## SnHf2S4Se2 (#164)
MACE-MPA-0+D3(BJ) (machine-learned potential) results
shear modulus (Hill average): 21.69 GPa
Young's modulus (Hill average): 53.79 GPa
elastic constant C11: 128.0 GPa
elastic constant C12: 31.23 GPa
elastic constant C13: 5.58 GPa
elastic constant C33: 36.07 GPa